Mg$_2$NbRh$_4$In (P4/mmm, no. 123) by rVV10 → mean atomic volume 16 A^3/atom
antimony telluride (Cm, no. 8) by HSE06+D3(BJ) → theoretical bandgap energy 0.3 eV; vs experiment: Sb2Te3 (rhombohedral, R-3m): band gap = 0.3 eV
Nb (Fddd), at 3 GPa by MEAM (force field) (remark: doubtful: it relaxed to a cell whose proportions differ from the given one's by over 8%; without LO-TO splitting) → highest phonon wavenumber at q = 0 (without LO–TO splitting) 106 cm^-1
InFeB$_2$O$_6$ (R-3, no. 148), -1% uniaxial strain along [11-20] by HSE06 (remark: not the ground state) → mean atomic volume 10 A^3/atom
RhPtNi$_2$Cu$_4$ (Fmm2, no. 42) by AM05 (remark: doubtful: it includes the strain energy of another functional's geometry) → ΔE$_{mix}$ vs. Pmm2 PtNiCu$_2$ and Pmm2 RhNiCu$_2$ 0.815 meV per atom
LiLaS$_2$ (P-3m1, no. 164) by WC (remark: doubtful) → harmonic mean of the directional hole effective masses 0.722 m_e
Pd$_5$Ge$_7$ (I4mm, no. 107) by SG4 → formation energy per atom -0.3 eV per atom
magnesium acetylide (P4$_2$/mnm, no. 136) by r²SCAN+rVV10 (remark: without LO-TO splitting) → highest phonon wavenumber at q = 0 (without LO–TO splitting) 1977 cm^-1